Formula, Space group, Functional, m_pol (holes) [m_e]
CoAuO2, R-3m, r2SCAN+U, 0.60
MgGa2TeSe3, P1, r2SCAN+rVV10 and r2SCAN, 0.84
Ge2ON2, Imm2, r2SCAN, 2.6
coesite (SiO2), -, r2SCAN, 16
ErTaO4, C2/c, r2SCAN, 7.5
kesterite Cu2ZnGeS4, I-4, r2SCAN, 0.91
BaCu2SnS4, P3121, r2SCAN, 1.1
BaLa2S4, Pnma, r2SCAN+rVV10 and r2SCAN, 3.6